DFT results

[PBEsol] CaZn5 (space group No. 191): phonon-limited resistivity along the most conductive direction at 300 K = 9.46 uOhm cm, resistivity anisotropy ρ_max/ρ_min = 1.47, electrical resistivity of a square nanowire 8 nm wide at 300 K = 17.4 uOhm cm
[r²SCAN] NaYRuH6 (space group No. 216): calculated band-gap energy = 2.93 eV
[HSE06] CaLaAlO4 (space group I4mm): calculated band-gap energy = 4.48 eV
[HSE06] Ba2ZrTiO6 (space group No. 225): calculated minimum direct band gap = 3.90 eV, D_calc = 6.23 g/cm^3, energy relative to competing phases = 1 meV atom⁻¹
[a learned potential, on a structure that the potential relaxed and DFT didn't] antimony phosphate (SbPO4) (space group No. 8): mean atomic volume of the structure optimised with a machine-learned potential and not with DFT = 13.56 A^3/atom, E_f (MLIP energy and geometry, not DFT-relaxed) = -2.121 eV/atom, energy relative to competing phases from a machine-learning potential, on a geometry optimized with the potential but not with DFT = 13 meV atom⁻¹
[r²SCAN] c-sodium tetraselenophosphate: r2SCAN high-frequency relative permittivity = 4.70
[r²SCAN+D4] metavanadic acid (VO2(OH)) (space group No. 9): D_calc = 3.64 g/cm^3
[r²SCAN] Ni3Pt2Si2S9 (space group C2/m): enthalpy of formation = -0.54 eV/atom
[r²SCAN] thorium dodecaboride (ThB12) (space group No. 225): magnetization M = 0.00 μ_B/atom
[r²SCAN+rVV10] NaTlS (space group No. 129): enthalpy of formation = -0.79 eV/atom
[r²SCAN+rVV10] RuOsGe3 (space group No. 60): magnetization M = 0.00 μ_B/atom
[HSE06] NbOBrF (space group Imm2): calculated band-gap energy = 1.78 eV
[r²SCAN] NaGa4 (space group No. 139): r2SCAN resistivity of a square wire of width 8 nm at 300 K = 26.5 uOhm cm
[r²SCAN+rVV10] Ba2NiTiO6 (space group No. 164): D_calc = 5.78 g/cm^3, energy relative to competing phases = 76 meV atom⁻¹, atomisation energy per atom = 5.82 eV/atom
[PBEsol] Pd3Cd4Ga (space group No. 140): PBEsol orientation-averaged coefficient of linear thermal expansion α at 300 K in the full quasiharmonic approximation = 18.4 ×10⁻⁶ K⁻¹, PBEsol share of the thermal expansion from γ > 0 modes offset by γ < 0 modes at 300 K = 0.0 %
[r²SCAN] rubidium zirconate (Rb2ZrO3) (space group No. 63) (remark: without LO-TO splitting): highest phonon wavenumber at q = 0 (without LO–TO splitting) = 724 cm-1